First-principles data

CuPdAs [P4/nmm], at the lattice parameters of RhPdAs / SOGGA11 / density of states within about 0.2 eV of the Fermi level 0.546 states/eV per atom